one cadmium atom on an unsupported, defect-free hexagonal bilayer of SiO2, adsorption site, 84-atom periodic sheet
functional: HSE06+rVV10 on r2SCAN+rVV10 geometries
energy of the highest occupied state referenced to the atom-side vacuum level: -5.84 eV
E_LUMO vs. vacuum level on the side with the atom: -2.30 eV

a-InZnO (In:Zn = 1:3), In atom (bonded to 6 O at 2.13 to 2.32 Å), pristine structure from quench run 2
functional: HSE06 on r2SCAN geometries
remark: such values missed their lab check, which had only other elements; a learned potential made the glass
indium-115 quadrupolar coupling C_Q: 131 MHz

rhombohedral YOF in R-3m, Si on O's site, in the growth that favours it most, with chemical potentials relative to the elements of -0.2 eV for Si and -5.53 eV for O
functional: r2SCAN with HSE06 band edges
remark: an unsure finite-size correction; not checked against measurements
defect formation energy of the +6 charge state for EF at the valence band edge: -17.24 eV
defect formation energy of the +5 charge state for EF at the valence band edge: -13.27 eV
defect formation energy of the +4 charge state for EF at the valence band edge: -9.53 eV
defect formation energy of the +3 charge state for EF at the valence band edge: -5.63 eV
defect formation energy of the -4 charge state for EF at the valence band edge: 28.75 eV
formation energy for EF in the middle of the band gap: 2.68 eV

a-WO3 with 4.1 OH/nm² (W native oxide model), reaction O-H* + RuCp2 → O-Ru(C5H5)* + CpH (RuCp2 = bis(cyclopentadienyl)ruthenium), at a gas pressure of 10 Pa, in a 1.46 nm² simulation cell
functional: transition-state theory on HSE06-D3(BJ)//r2SCAN+rVV10
remark: r2SCAN+rVV10 missed its lab check on sticking probabilities; an approximate top, which may be no true saddle; one patch of a glass that a learned potential made; with estimated vibrations
Arrhenius activation energy Ea with the adsorbed state as initial state, T = 250 °C: 0.96 eV
log10 of the forward rate constant from the adsorbed state (s⁻¹) at 250 °C: 3.8
log10 γ (γ = reaction probability per collision) at 250 °C: -6.7

Ti:HfO2 in the antipolar Pbca phase, 25 cation% Ti, cell and ions relaxed to zero stress, single Hf24Ti8O64 SQS cell
functional: r2SCAN+rVV10
volume per cation: 31.59 Å3

unsupported (011) thin film of polar orthorhombic HfO2 (space group Pmn21) with a thickness of 4 metal-atom layers, bare slab, face polarity assigned from the unrelaxed cut, indices in the 3.4 × 5.1 × 3.8 Å basis
functional: LDA on r2SCAN+rVV10 geometries
remark: not checked against measurements
energy of the parent bulk crystal relative to the bulk monoclinic (P21/c) phase: 101.0 meV per cation

zinc-blende InP in F-43m, Fe on In's site, neutral, 5 unpaired electrons
functional: r2SCAN
distance between Fe and its 4 nearest P neighbours: 2.37 Å
spring constant along the Fe–P axis for each of the 4 nearest P atoms: 4.6 eV/Å²

the second intermediate in the aqueous cleavage of the Ti-O bond of Ti(OH)3-OSi(OH)3 (a cluster model of a silicate of Ti) by HF2⁻, 3 further explicit waters, etchant at 1 mol/L, a path on which the metal first binds the new group; at this point: with the bond whole and a new group other than water on the metal
functional: ωB97M-V/SMD//B3LYP-D4
WBI of the Ti–O bond to the leaving group: 0.81
IAO partial charge of the central Ti: 1.54 e
leaving-oxygen IAO charge: -0.92 e

Si (001) (2×1 phase, H-capped elsewhere), band of the Si-H stretch of SiH bonded to Ge and two Si (one mode per cell) at the reacting site after the step GeH4(g) → GeH3* + H* (at the two atoms of one dimer (bare Si and bare Ge)), cell area 2.4 nm²
functional: PBEsol
remark: not checked against measurements; the product may have lower forms
infrared band strength per cell for out-of-plane polarisation: 20 km/mol

gaseous AlMe2(Me-amd), Me-amd: N,N'-dimethylacetamidinato
functional: PBE0-D3(BJ)
d_Al-C (central atom-ligand bond): 1.963 Å
minimum Al-N distance from the central atom to a ligand: 1.939 Å
maximum Al-N distance between the central atom and its ligands: 1.943 Å
IAO charge on the central Al: 1.16 e
q(Al) of the central atom from Bader analysis: 2.39 e

a-SiCN:H (39 at.% H, Si36N22C28H54), reaction Si-CH3 + HCl → Si-Cl + CH4 of one molecule with one Si-CH3 bond, at one 1.87 Å bond picked as typical, with the attacked Si bonded to 1 H and 3 C, and the leaving C to 3 H and 1 Si at angles of 105°, 113° and 114° to the bond, at the transition state
functional: r2SCAN+rVV10
remark: the glass is a bond-switching model; the highest of 2 saddles; a higher saddle may lie on the way
Bader atomic charge Q of the attacked silicon centre: 2.68 e
net atomic charge of the leaving C from Bader analysis: -0.62 e
AIM charge on the chlorine atom from the reactant molecule: -0.74 e
net Bader charge on the transferring H: 0.30 e

hydroxylated β-Ga2O3(010) (5.8 terminal OH/nm², 5.8 bridging OH/nm²), band of the O-H stretch of hydrogen-bonded OH bonded to two Ga (the highest in wavenumber of 4 such; 2 modes per cell), cell area 1.4 nm²
functional: r2SCAN+rVV10
remark: such values missed their lab check in r2SCAN+rVV10; noisy force constants; rough for a hydrogen-bonded group
anharmonicity-corrected wavenumber (Morse model): 3296 1/cm

reaction (MeCp)* → cyclo[C(CH2)CHCHCHCH]* + H* on Si-terminated PtSi(011) (axes b < a < c)
functional: r2SCAN+rVV10//rev-vdW-DF2
remark: not checked against measurements
energy of reaction with all species adsorbed separately: -0.91 eV

otherwise H-covered Ge(110), reaction Si4H10(g) → Si2H5* + Si2H5* (dissociative adsorption) at two bonded surface atoms (bare Ge and bare Ge), 1.36 nm² cell
functional: r2SCAN+rVV10
TS bond distance Si-Ge, shorter of the two bonds formed in the reaction: 2.58 Å
distance between Si and Ge at the transition state, the longer of two bonds the reaction forms: 2.75 Å
R(Si-Si) in the transition-state geometry, bond broken: 2.55 Å
lower bound on the TS imaginary frequency: 344 1/cm

gas-phase dissociation Mo(NtBu)H⁺ → MoH + NtBu⁺ (rearranged)
functional: ωB97M-V//ωB97X-D3(BJ)
remark: not checked against measurements; unsure, as CCSD(T) disagrees
energy of dissociation at 0 K: 3.47 eV

Si4O5N2 on Si(001), Si atom (bonded to 2 O at 1.62 to 1.66 Å and 2 Si at 2.43 to 2.48 Å; 4.4 Å from the defect's centre; 0.5 Å into the Si from the interface) at interstitial H (charge +1; 0.9 Å into the Si from the interface) in a stack
functional: PBEsol ΔSCF on HSE06 geometries
remark: atoms' shifts narrowly missed their lab check; one small model of the interface; the frozen core made Si's shifts 12% too large in test molecules
Si 2p XPS chemical shift from the mean binding energy inside the defect-free silicon: 2.17 eV
initial-state (IS) core-level shift ΔEIS of Si 2p, with the mean binding energy inside the defect-free silicon taken as zero: 1.63 eV
Si 2p final-state shift, referenced to the mean peak position in the interior of the pristine Si: 0.54 eV